DFT results

Si(110) surface with all other sites capped by H, band of the scissor of SiH2 bonded to two Si (one mode per cell) at the reacting site after the step Si2H6(g) → Si2H5* + H* (at two bonded surface atoms (bare Si and bare Si)), cell area 1.3 nm² by rev-vdW-DF2 (remark: the product may have lower forms) → harmonic vibrational wavenumber ν̃ 878 cm-1
wurtzite AlN [P63mc], interstitial N, charge +1, Cs symmetry, local vibrational mode: the only one, mainly a stretch of N-N by HSE06 at r²SCAN's lattice → ω_harm 1579 cm-1